## tetragonal ZrSiO₄ (I4₁/amd), Wᵢ
DD-RSH-CAM results
remark: a lower state may be missing; this method missed its lab check on levels
zero-phonon transition energy for hole capture by the q = +2 defect: 4.28 eV
relaxation energy E_rel (hole capture, initial charge +2): 1.00 eV
mean phonon energy Eph for capture of a hole by the +2 charge state: 79 meV
lower limit of the Huang-Rhys parameter for hole capture at q = +2: 12.7
classical activation barrier to radiationless hole capture at a centre of charge +2: 2.68 eV
emission maximum assuming radiative hole capture by a center of charge +2: 3.28 eV

## β-Si3N4 (P63/m), Fe on Si's site
DD-RSH-CAM results
remark: this method missed its lab check on levels
zero-phonon transition energy for hole capture by the q = -2 defect: 4.66 eV
relaxation energy E_rel (hole capture, initial charge -2): 0.70 eV
mean phonon energy Eph for capture of a hole by the -2 charge state: 113 meV
lower limit of the Huang-Rhys parameter for hole capture at q = -2: 6.2
classical activation barrier to radiationless hole capture at a centre of charge -2: 5.57 eV
emission maximum assuming radiative hole capture by a center of charge -2: 3.95 eV

## B-Ta₂O₅, Rh_Ta
DD-RSH-CAM results
ZPL energy for electron capture by the -1 charge state: 3.16 eV
lattice relaxation energy for electron capture by the -1 charge state: 1.58 eV
mean phonon energy ħω for electron capture at q = -1: 55 meV
Huang–Rhys factor (lower bound) for electron capture in the -1 charge state: 28.7
classical ΔEb for nonradiative electron capture at charge -1: 0.40 eV
vertical emission energy for radiative electron capture by the -1 state: 1.58 eV

## AlN, C_N
r2SCAN with HSE06 band edges results
remark: this method missed its lab check on levels
ZPL energy for electron capture by the 0 charge state: 3.72 eV
lattice relaxation energy for electron capture by the 0 charge state: 0.64 eV
mean phonon energy ħω for electron capture at q = 0: 83 meV
Huang–Rhys factor (lower bound) for electron capture in the 0 charge state: 7.7
classical ΔEb for nonradiative electron capture at charge 0: 3.72 eV
spectral width of the emission at T = 300 K (e⁻ capture, initial q = 0): 0.56 eV

## orthorhombic Si₂CN₄ (Aea2), O_N, Wyckoff 8b site, 1-fold coordinated by C, mean neighbour distance 1.21 Å
r2SCAN with HSE06 band edges results
remark: this method missed its lab check on levels
ZPL energy for electron capture by the +1 charge state: 3.08 eV
lattice relaxation energy for electron capture by the +1 charge state: 2.62 eV
mean phonon energy ħω for electron capture at q = +1: 45 meV
Huang–Rhys factor (lower bound) for electron capture in the +1 charge state: 58.2
classical ΔEb for nonradiative electron capture at charge +1: 0.02 eV

## t-ZrO₂, Ru_Zr
r2SCAN with HSE06 band edges results
ZPL energy for electron capture by the +1 charge state: 3.13 eV
lattice relaxation energy for electron capture by the +1 charge state: 0.89 eV
mean phonon energy ħω for electron capture at q = +1: 66 meV
Huang–Rhys factor (lower bound) for electron capture in the +1 charge state: 13.6
classical ΔEb for nonradiative electron capture at charge +1: 1.41 eV
spectral width of the emission at T = 300 K (e⁻ capture, initial q = +1): 0.62 eV

## orthorhombic GeAsSe (Pnna), Nᵢ
r2SCAN+rVV10 with HSE06 band edges results
remark: a lower state may be missing
zero-phonon transition energy for hole capture by the q = -1 defect: 1.47 eV
relaxation energy E_rel (hole capture, initial charge -1): 0.27 eV
mean phonon energy Eph for capture of a hole by the -1 charge state: 18 meV
lower limit of the Huang-Rhys parameter for hole capture at q = -1: 15.5
classical activation barrier to radiationless hole capture at a centre of charge -1: 1.32 eV
luminescence band width at 300 K for capture of a hole by the defect with charge -1: 0.29 eV

## tetragonal PbTiO₃, Ge_Pb
r2SCAN with HSE06 band edges results
remark: a charge may not be stable
ZPL energy for electron capture by the +1 charge state: 2.11 eV
lattice relaxation energy for electron capture by the +1 charge state: 1.27 eV
mean phonon energy ħω for electron capture at q = +1: 55 meV
Huang–Rhys factor (lower bound) for electron capture in the +1 charge state: 23.0
classical ΔEb for nonradiative electron capture at charge +1: 0.14 eV
spectral width of the emission at T = 300 K (e⁻ capture, initial q = +1): 0.70 eV

## zincblende SiC, Ni_Si
HSE results
remark: this method missed its lab check on levels
ZPL energy for electron capture by the 0 charge state: 1.29 eV
lattice relaxation energy for electron capture by the 0 charge state: 0.27 eV
mean phonon energy ħω for electron capture at q = 0: 83 meV
Huang–Rhys factor (lower bound) for electron capture in the 0 charge state: 3.3
classical ΔEb for nonradiative electron capture at charge 0: 0.95 eV
vertical emission energy for radiative electron capture by the 0 state: 1.01 eV

## monoclinic Al₇BN₈ (Cm), Ga_Al, alloy with ordered site occupancy, 4b crystallographic site with 4 adjacent nitrogen atoms, 1.90 Å away on average
r2SCAN with HSE06 band edges results
remark: a charge may not be stable
ZPL energy for electron capture by the +1 charge state: 4.36 eV
lattice relaxation energy for electron capture by the +1 charge state: 1.06 eV
mean phonon energy ħω for electron capture at q = +1: 63 meV
Huang–Rhys factor (lower bound) for electron capture in the +1 charge state: 16.8
classical ΔEb for nonradiative electron capture at charge +1: 2.58 eV
spectral width of the emission at T = 300 K (e⁻ capture, initial q = +1): 0.66 eV

## monoclinic Ga₂O₃, Rh_Ga, 4i Wyckoff site, 6 O neighbours, mean distance 2.00 Å
HSE results
ZPL energy for electron capture by the +1 charge state: 2.69 eV
lattice relaxation energy for electron capture by the +1 charge state: 0.80 eV
mean phonon energy ħω for electron capture at q = +1: 83 meV
Huang–Rhys factor (lower bound) for electron capture in the +1 charge state: 9.7
classical ΔEb for nonradiative electron capture at charge +1: 1.11 eV
vertical emission energy for radiative electron capture by the +1 state: 1.89 eV

## HfO2 (Pca21), interstitial Pd
DD-RSH-CAM results
remark: a lower state may be missing; this method missed its lab check on levels
zero-phonon transition energy for hole capture by the q = 0 defect: 3.79 eV
relaxation energy E_rel (hole capture, initial charge 0): 1.84 eV
mean phonon energy Eph for capture of a hole by the 0 charge state: 41 meV
lower limit of the Huang-Rhys parameter for hole capture at q = 0: 44.7
classical activation barrier to radiationless hole capture at a centre of charge 0: 0.51 eV
emission maximum assuming radiative hole capture by a center of charge 0: 1.94 eV

## alpha-quartz SiO₂ (P3₂21), Ce_Si
r2SCAN with HSE06 band edges results
remark: not checked against measurements
zero-phonon transition energy for hole capture by the q = -1 defect: 5.15 eV
relaxation energy E_rel (hole capture, initial charge -1): 1.08 eV
mean phonon energy Eph for capture of a hole by the -1 charge state: 89 meV
lower limit of the Huang-Rhys parameter for hole capture at q = -1: 12.1
classical activation barrier to radiationless hole capture at a centre of charge -1: 3.81 eV
luminescence band width at 300 K for capture of a hole by the defect with charge -1: 0.76 eV

## rutile SnO₂ (P4₂/mnm), Fᵢ
r2SCAN with HSE06 band edges results
remark: a lower state may be missing
zero-phonon transition energy for hole capture by the q = -1 defect: 1.66 eV
relaxation energy E_rel (hole capture, initial charge -1): 0.88 eV
mean phonon energy Eph for capture of a hole by the -1 charge state: 11 meV
lower limit of the Huang-Rhys parameter for hole capture at q = -1: 77.7
classical activation barrier to radiationless hole capture at a centre of charge -1: 0.17 eV
luminescence band width at 300 K for capture of a hole by the defect with charge -1: 0.51 eV

## B4C (Cm), interstitial Si
HSE results
remark: a lower state may be missing; the guest may have taken a host atom's site; this method missed its lab check on levels
zero-phonon transition energy for hole capture by the q = -1 defect: 2.13 eV
relaxation energy E_rel (hole capture, initial charge -1): 0.38 eV
emission maximum assuming radiative hole capture by a center of charge -1: 1.75 eV
luminescence band width at 300 K for capture of a hole by the defect with charge -1: 0.44 eV

## Si, Co_Si
r2SCAN with HSE06 band edges results
remark: this method missed its lab check on levels
ZPL energy for electron capture by the +1 charge state: 0.81 eV

## h-BN (P63/mmc), Hf on B's site
r2SCAN+rVV10 with HSE06 band edges results
remark: this method missed its lab check on levels
zero-phonon transition energy for hole capture by the q = 0 defect: 3.86 eV
relaxation energy E_rel (hole capture, initial charge 0): 0.88 eV
mean phonon energy Eph for capture of a hole by the 0 charge state: 104 meV
lower limit of the Huang-Rhys parameter for hole capture at q = 0: 8.5
classical activation barrier to radiationless hole capture at a centre of charge 0: 2.51 eV
luminescence band width at 300 K for capture of a hole by the defect with charge 0: 0.73 eV

## α-As₂Se₃, Ruᵢ
DD-RSH-CAM results
remark: a lower state may be missing; this method missed its lab check on levels
ZPL energy for electron capture by the +2 charge state: 1.21 eV
lattice relaxation energy for electron capture by the +2 charge state: 0.23 eV
mean phonon energy ħω for electron capture at q = +2: 12 meV
Huang–Rhys factor (lower bound) for electron capture in the +2 charge state: 19.0
classical ΔEb for nonradiative electron capture at charge +2: 1.04 eV
vertical emission energy for radiative electron capture by the +2 state: 0.98 eV

## triclinic ordered Hf₀.₅Zr₀.₅O₂ (P-1), Taᵢ, atomically ordered alloy
DD-RSH-CAM results
remark: a lower state may be missing; an unsure finite-size correction; this method missed its lab check on levels
ZPL energy for electron capture by the +5 charge state: 3.74 eV
lattice relaxation energy for electron capture by the +5 charge state: 1.17 eV
vertical emission energy for radiative electron capture by the +5 state: 2.57 eV
spectral width of the emission at T = 300 K (e⁻ capture, initial q = +5): 0.71 eV

## CaF2 (Fm-3m), Ge on Ca's site
HSE results
remark: a charge may not be stable
zero-phonon transition energy for hole capture by the q = -1 defect: 8.01 eV
relaxation energy E_rel (hole capture, initial charge -1): 2.59 eV
mean phonon energy Eph for capture of a hole by the -1 charge state: 34 meV
lower limit of the Huang-Rhys parameter for hole capture at q = -1: 75.7
classical activation barrier to radiationless hole capture at a centre of charge -1: 2.83 eV
emission maximum assuming radiative hole capture by a center of charge -1: 5.42 eV

## cubic C (Fd-3m), S_C
HSE results
ZPL energy for electron capture by the +2 charge state: 2.76 eV
lattice relaxation energy for electron capture by the +2 charge state: 0.40 eV
mean phonon energy ħω for electron capture at q = +2: 93 meV
Huang–Rhys factor (lower bound) for electron capture in the +2 charge state: 4.3
classical ΔEb for nonradiative electron capture at charge +2: 3.51 eV
vertical emission energy for radiative electron capture by the +2 state: 2.36 eV

## 2H-WSe₂, Mnᵢ
DD-RSH-CAM results
remark: a lower state may be missing; this method missed its lab check on levels
zero-phonon transition energy for hole capture by the q = +1 defect: 0.97 eV
relaxation energy E_rel (hole capture, initial charge +1): 0.02 eV
emission maximum assuming radiative hole capture by a center of charge +1: 0.95 eV
luminescence band width at 300 K for capture of a hole by the defect with charge +1: 0.07 eV

## α-Al₂O₃, Kᵢ
HSE results
remark: a lower state may be missing; the carriers may be the host's own; this method missed its lab check on levels
zero-phonon transition energy for hole capture by the q = 0 defect: 7.35 eV
relaxation energy E_rel (hole capture, initial charge 0): 1.58 eV
mean phonon energy Eph for capture of a hole by the 0 charge state: 69 meV
lower limit of the Huang-Rhys parameter for hole capture at q = 0: 23.0
classical activation barrier to radiationless hole capture at a centre of charge 0: 5.26 eV
emission maximum assuming radiative hole capture by a center of charge 0: 5.77 eV

## monoclinic YAl₃N₄ (Cm), Mg_Y, atomically ordered alloy
DD-RSH-CAM results
remark: this method missed its lab check on levels
ZPL energy for electron capture by the 0 charge state: 2.83 eV
lattice relaxation energy for electron capture by the 0 charge state: 0.88 eV
mean phonon energy ħω for electron capture at q = 0: 67 meV
Huang–Rhys factor (lower bound) for electron capture in the 0 charge state: 13.1
classical ΔEb for nonradiative electron capture at charge 0: 1.08 eV
vertical emission energy for radiative electron capture by the 0 state: 1.95 eV

## GaN, vanadium-on-Ga substitution
HSE results
remark: this method missed its lab check on levels
zero-phonon transition energy for hole capture by the q = 0 defect: 1.71 eV
relaxation energy E_rel (hole capture, initial charge 0): 0.66 eV
mean phonon energy Eph for capture of a hole by the 0 charge state: 80 meV
lower limit of the Huang-Rhys parameter for hole capture at q = 0: 8.3
classical activation barrier to radiationless hole capture at a centre of charge 0: 0.42 eV
emission maximum assuming radiative hole capture by a center of charge 0: 1.05 eV

## tetragonal HfSiO₄ (I4₁/amd), In_Hf
DD-RSH-CAM results
remark: a lower state may be missing; a charge may not be stable; this method missed its lab check on levels
ZPL energy for electron capture by the 0 charge state: 7.22 eV
lattice relaxation energy for electron capture by the 0 charge state: 1.57 eV
mean phonon energy ħω for electron capture at q = 0: 73 meV
Huang–Rhys factor (lower bound) for electron capture in the 0 charge state: 21.4
classical ΔEb for nonradiative electron capture at charge 0: 5.09 eV
vertical emission energy for radiative electron capture by the 0 state: 5.65 eV

## monoclinic ordered In₀.₁₂₅Al₀.₈₇₅N (Cm), K_In, atomically ordered alloy
HSE results
ZPL energy for electron capture by the -1 charge state: 2.21 eV
lattice relaxation energy for electron capture by the -1 charge state: 0.85 eV
mean phonon energy ħω for electron capture at q = -1: 70 meV
Huang–Rhys factor (lower bound) for electron capture in the -1 charge state: 12.1
classical ΔEb for nonradiative electron capture at charge -1: 0.55 eV
vertical emission energy for radiative electron capture by the -1 state: 1.37 eV

## α-AlF3 (R-3c), interstitial Si
r2SCAN with HSE06 band edges results
remark: a lower state may be missing
zero-phonon transition energy for hole capture by the q = 0 defect: 6.11 eV
relaxation energy E_rel (hole capture, initial charge 0): 1.88 eV
luminescence band width at 300 K for capture of a hole by the defect with charge 0: 0.90 eV

## ZnSe, Siᵢ
r2SCAN with HSE06 band edges results
remark: a lower state may be missing; a charge may not be stable
zero-phonon transition energy for hole capture by the q = +1 defect: 1.39 eV
relaxation energy E_rel (hole capture, initial charge +1): 0.74 eV
mean phonon energy Eph for capture of a hole by the +1 charge state: 19 meV
lower limit of the Huang-Rhys parameter for hole capture at q = +1: 38.1
classical activation barrier to radiationless hole capture at a centre of charge +1: 0.15 eV
luminescence band width at 300 K for capture of a hole by the defect with charge +1: 0.47 eV

## ferroelectric LiNbO3 (R3c), Zr on Li's site
HSE results
zero-phonon transition energy for hole capture by the q = +2 defect: 4.37 eV
relaxation energy E_rel (hole capture, initial charge +2): 0.58 eV
mean phonon energy Eph for capture of a hole by the +2 charge state: 87 meV
lower limit of the Huang-Rhys parameter for hole capture at q = +2: 6.8
classical activation barrier to radiationless hole capture at a centre of charge +2: 6.14 eV
emission maximum assuming radiative hole capture by a center of charge +2: 3.79 eV

## c-BAs, F_As
r2SCAN with HSE06 band edges results
zero-phonon transition energy for hole capture by the q = -1 defect: 1.13 eV
relaxation energy E_rel (hole capture, initial charge -1): 0.09 eV
mean phonon energy Eph for capture of a hole by the -1 charge state: 64 meV
lower limit of the Huang-Rhys parameter for hole capture at q = -1: 1.4
classical activation barrier to radiationless hole capture at a centre of charge -1: 3.14 eV
luminescence band width at 300 K for capture of a hole by the defect with charge -1: 0.19 eV

## zinc-blende GaAs (F-43m), Cr on Ga's site
HSE results
remark: this method missed its lab check on levels
ZPL energy for electron capture by the 0 charge state: 0.72 eV
lattice relaxation energy for electron capture by the 0 charge state: 0.16 eV
mean phonon energy ħω for electron capture at q = 0: 23 meV
Huang–Rhys factor (lower bound) for electron capture in the 0 charge state: 6.9
classical ΔEb for nonradiative electron capture at charge 0: 0.48 eV
vertical emission energy for radiative electron capture by the 0 state: 0.56 eV